Crystal, System, Theory, Remark, Reaction energy (from the separated reactants to the adsorbed products) [eV]
bare C54 TiSi2(001) surface, "reaction Mo(C6H6)2 → C12H11Mo* + H* (by C-H scission), surface cell area 1.57 nm²", rev-vdW-DF2//r²SCAN+rVV10, not checked against measurements; a structure isn't fully relaxed; the slab has a lower form, -2.69